DFT results

O vacancy in Ba4Zr3O10 in I4/mmm (site 4e at 0 0 0.07) was studied in r2SCAN with HSE06 band edges (remark: further charges may be stable), where its zero-phonon line for hole capture in charge state +1 equals 3.53 eV, its relaxation energy for hole capture in charge state +1 equals 1.03 eV, its mean phonon energy of the q → q + 1 hole-capture transition with q = +1 equals 54 meV, its lower bound on the Huang–Rhys factor S for hole capture in charge state +1 equals 19.3, its classical barrier for nonradiative hole capture in charge state +1 equals 1.50 eV and its luminescence band maximum for radiative capture of a hole by the defect with charge +1 equals 2.49 eV.